crystal	space group	method	result
Sc3ZnAl3Ge2	#189	DFT-LDA	N(E) within ~0.2 eV of EF 0.528 states/eV per atom
Ba2CaSnTe4	P2/m	r²SCAN	direction-averaged hole mass mh (harmonic mean) 0.637 m₀